First-principles data

Mg2Zn2STe2Se (Pm) by TPSS => energy of mixing ΔE_mix (reference states: Mg₂Zn₂STe₃ and Mg₂Zn₂SSe₃, both in space group Pmm2) 5.748 meV per atom